Computed values

HfGeSi4N8 (space group Pm) | DFT (PBEsol) (remark: doubtful: the cell and its end members may not have kept one structure) | GeSi2N4–HfSi2N4 mixing energy (Pm endmembers as reference) 21.05 meV/atom